Q: What does PBEsol+SOC + Landauer transport give for hydrogen at the symmetric [-111] tilt boundary Σ7 (321) of fcc iridium (interstitial solute, areal density 3.62 nm⁻²) (remark: the same calculation in r2SCAN missed its lab check on pure metals' clean boundaries; may not be converged)?
A: The specific resistance added to the clean boundary's is -0.037 fΩ m², the specific resistance is 0.707 fΩ m², the mean electron reflection probability is 57.4 % and the Landauer conductance per area is 0.8129 ×10¹⁵ S/m².

Q: What does r2SCAN + Landauer transport give for Mn_Si substitutional defect at the Σ9 (221)/[1-10] symmetric tilt GB in fluorite CoSi2 (with 0.79 solute atoms per square nanometre) (remark: this method missed its lab check on pure metals' clean boundaries; what a magnetic solute adds depends strongly on the functional; the functionals differ on the solute's moment; may not be converged)?
A: The specific resistance added to the clean boundary's is 0.82 fΩ m², the specific resistance is 2.80 fΩ m², the mean electron reflection probability is 69.5 % and the Landauer conductance per area is 0.2480 ×10¹⁵ S/m².

Q: What does PBEsol + Landauer transport give for the Zn-decorated Σ5 (310)[001] symmetric tilt grain boundary in bcc W (solute in place of W, solute density per area 6.3 nm⁻²) (remark: the same calculation in r2SCAN missed its lab check on pure metals' clean boundaries; the solute changed the boundary's structure; may not be converged)?
A: The specific resistance added to the clean boundary's is 0.7 fΩ m², the specific resistance is 1.73 fΩ m², the mean electron reflection probability is 62.2 % and the Landauer conductance per area is 0.3595 ×10¹⁵ S/m².

Q: What does r2SCAN + Landauer transport give for W substituting for Ni at the Σ5 (210)[001] symmetric tilt grain boundary in CsCl-type NiAl (1.36 solute atoms per nm²) (remark: this method missed its lab check on pure metals' clean boundaries; may not be converged)?
A: The specific resistance added to the clean boundary's is 0.224 fΩ m², the specific resistance is 1.04 fΩ m², the mean electron reflection probability is 51.5 % and the Landauer conductance per area is 0.4940 ×10¹⁵ S/m².

Task: estimate the PBEsol + Landauer transport result for Sn at the (11-22)[1-100] symmetric tilt grain boundary in hcp Ru (substituting for Ru, 4.23 solute atoms per nm²) (remark: the same calculation in r2SCAN missed its lab check on pure metals' clean boundaries; may not be converged).
Answer: specific resistance added to the clean boundary's 0.291 fΩ m², specific resistance 0.685 fΩ m², mean electron reflection probability 53.3 % and Landauer conductance per area 0.7791 ×10¹⁵ S/m²

Task: estimate the LAK + Landauer transport result for the Zn-doped Σ3 (111)[1-10] coherent twin grain boundary of fcc Rh (solute in place of Rh, solute density per area 3.2 nm⁻²) (remark: the same calculation in r2SCAN missed its lab check on pure metals' clean boundaries; may not be converged).
Answer: specific resistance added to the clean boundary's 0.185 fΩ m², specific resistance 0.252 fΩ m², mean electron reflection probability 36.1 % and Landauer conductance per area 1.430 ×10¹⁵ S/m²

Q: What does r2SCAN + Landauer transport give for the Mg-doped Σ19 (116)[1-10] symmetric tilt grain boundary of bcc Mo (solute in place of Mo, solute density per area 3.27 nm⁻²) (remark: this method missed its lab check on pure metals' clean boundaries; may not be converged)?
A: The specific resistance added to the clean boundary's is 0.019 fΩ m², the specific resistance is 0.870 fΩ m², the mean electron reflection probability is 51.8 % and the Landauer conductance per area is 0.5961 ×10¹⁵ S/m².

Q: What does PBEsol + Landauer transport give for Ta substituting for Cu at the Σ5 (310)[001] symmetric tilt grain boundary in θ-CuAl2 (with 1.1 solute atoms per square nanometre) (remark: the same calculation in r2SCAN missed its lab check on pure metals' clean boundaries; may include another fault beside the boundary; a lower, rearranged form isn't counted; may not be converged)?
A: The specific resistance added to the clean boundary's is 0.286 fΩ m², the specific resistance is 0.733 fΩ m², the mean electron reflection probability is 41.2 % and the Landauer conductance per area is 0.5624 ×10¹⁵ S/m².

Q: What does LAK + Landauer transport give for Mo substituting for Ti at the (131) twin boundary in C54 TiSi2 (2.74 solute atoms per nm², with a the shortest axis and c the longest) (remark: the same calculation in r2SCAN missed its lab check on pure metals' clean boundaries; the solute hardly binds there; the solute's site lies off the boundary plane; may not be converged)?
A: The specific resistance added to the clean boundary's is 0.74 fΩ m², the specific resistance is 2.65 fΩ m², the mean electron reflection probability is 62.5 % and the Landauer conductance per area is 0.2357 ×10¹⁵ S/m².

Q: What does r2SCAN + Landauer transport give for substitutional W on Sc sites at the Σ5 (310)[001] STGB in L1₂ Al3Sc (with 1.89 solute atoms per square nanometre) (remark: this method missed its lab check on pure metals' clean boundaries; may not be converged)?
A: The specific resistance added to the clean boundary's is 0.22 fΩ m², the specific resistance is 2.01 fΩ m², the mean electron reflection probability is 53.8 % and the Landauer conductance per area is 0.2674 ×10¹⁵ S/m².

Q: What does r2SCAN + Landauer transport give for Ti substituting for Ru at the Σ9 (221)[1-10] symmetric tilt grain boundary in CsCl-type RuAl (1.25 solute atoms per nm²) (remark: this method missed its lab check on pure metals' clean boundaries; may not be converged)?
A: The specific resistance added to the clean boundary's is 0.252 fΩ m², the specific resistance is 1.10 fΩ m², the mean electron reflection probability is 60.3 % and the Landauer conductance per area is 0.5470 ×10¹⁵ S/m².